Simulation summary

- YSc2InN4 (I-4m2), +1.5% biaxial strain in the (001) plane: optB88-vdW computed lowest direct band-gap energy E$_{dir}$ 0.803 eV